## In2AlAs3 in I-4m2
DFT (r2SCAN) results
shear modulus μ: 33 GPa
E-modulus: 85 GPa

## CdHf4N3 in P63/mmc
DFT (r2SCAN) results
shear modulus μ: 100 GPa
E-modulus: 255 GPa

## Pb3UO6 in Pnma
DFT (r2SCAN) results
shear modulus μ: 29 GPa
E-modulus: 75 GPa

## Nb5Ga3 in I4/mcm
DFT (r2SCAN) results
shear modulus μ: 84 GPa
E-modulus: 218 GPa

## Ho8Cr7WO32 in I222
r2SCAN+U results
shear modulus μ: 52 GPa
E-modulus: 139 GPa

## TaFe2B2 in I4/mmm
DFT (r2SCAN) results
shear modulus μ: 154 GPa
E-modulus: 380 GPa

## manganese(II) niobate in Pbcn
DFT (r2SCAN) results
shear modulus μ: 66 GPa
E-modulus: 171 GPa

## BaEr2Se4 in Pnma
r2SCAN+rVV10 results
shear modulus μ: 32 GPa
E-modulus: 82 GPa

## Co4Ga3Ge in P4/mmm
DFT (r2SCAN) results
shear modulus μ: 70 GPa
E-modulus: 186 GPa

## NdU2Ni9 in R-3m
DFT (r2SCAN) results
shear modulus μ: 60 GPa
E-modulus: 158 GPa

## Ti4AlC3 in P63/mmc
DFT (LDA) results
shear modulus μ: 151 GPa
E-modulus: 360 GPa

## Zr5MoZn4 in P4/mmm
DFT (r2SCAN) results
shear modulus μ: 46 GPa
E-modulus: 123 GPa

## Hg2CdS3 in Cc
r2SCAN+rVV10 results
shear modulus μ: 14 GPa
E-modulus: 39 GPa

## rubidium tetrafluoroaluminate in Pmmn
DFT (r2SCAN) results
shear modulus μ: 35 GPa
E-modulus: 85 GPa

## SrMg5Pt2 in Immm
r2SCAN+rVV10 results
shear modulus μ: 25 GPa
E-modulus: 65 GPa

## Pt7In in Fm-3m
DFT (r2SCAN) results
shear modulus μ: 55 GPa
E-modulus: 154 GPa

## Ca2Au6Sb in P-3
DFT (r2SCAN) results
shear modulus μ: 15 GPa
E-modulus: 43 GPa

## SrMg8Ga4 in I4/mmm
DFT (r2SCAN) results
shear modulus μ: 28 GPa
E-modulus: 70 GPa

## Pr2BiVO8 in I-4m2
DFT (r2SCAN) results
shear modulus μ: 34 GPa
E-modulus: 93 GPa

## Ca4Al2N in Cmmm
DFT (r2SCAN) results
shear modulus μ: 39 GPa
E-modulus: 92 GPa

## Ga2BiP in I-42d
r2SCAN+rVV10 results
shear modulus μ: 39 GPa
E-modulus: 97 GPa

## Fe7Co24As in Pm-3m
DFT (r2SCAN) results
shear modulus μ: 66 GPa
E-modulus: 179 GPa

## La2RhAl4Ge2 in I4/mmm
DFT (r2SCAN) results
shear modulus μ: 54 GPa
E-modulus: 133 GPa

## HSiAsO3 in Pnma
r2SCAN+D4 results
shear modulus μ: 15 GPa
E-modulus: 36 GPa

## Hf6NiBi2 in P-62m
DFT (r2SCAN) results
shear modulus μ: 66 GPa
E-modulus: 168 GPa

## Ag2CdGeS4 in I-4
r2SCAN+rVV10 results
shear modulus μ: 12 GPa
E-modulus: 35 GPa

## LiLaTl in P-6m2
DFT (r2SCAN) results
shear modulus μ: 18 GPa
E-modulus: 48 GPa

## GdPd in Pm-3m
DFT (r2SCAN) results
shear modulus μ: 29 GPa
E-modulus: 79 GPa

## ZrWAl6 in C2/m
DFT (r2SCAN) results
shear modulus μ: 105 GPa
E-modulus: 249 GPa

## ordered Ba0.5Ca0.5I2 in P2/c
r2SCAN+rVV10 results
shear modulus μ: 9 GPa
E-modulus: 23 GPa

## La4Rh3 in I-43d
DFT (r2SCAN) results
shear modulus μ: 18 GPa
E-modulus: 49 GPa

## CuCoS2 in R3m
r2SCAN+rVV10 results
shear modulus μ: 58 GPa
E-modulus: 152 GPa